DFT results

amorphous SiO2 with 4.1 OH per nm², reaction Ru(tmm)(CO)3 → Ru(tmm)(CO)2* + CO (Ru(tmm)(CO)3 = tricarbonyl(trimethylenemethane)ruthenium) at a full inhibitor layer of tris(dimethylamino)(methyl)silane (bound by SiMe(NMe2)3 + H* → SiC5H15N2* + C2H7N; 1.4 per nm²), less one molecule per cell,, 1.45 nm² cell by optB88-vdW//r2SCAN+rVV10 (remark: not checked against measurements; an unconfirmed saddle; one patch of a glass that a learned potential made; the slab has a lower form) -> transition-state energy relative to the separated reactants 0.84 eV, activation barrier from the adsorbed state 1.83 eV, shift of the transition-state energy by the inhibitor, inhibited less uninhibited surface, each at its best site 0.14 eV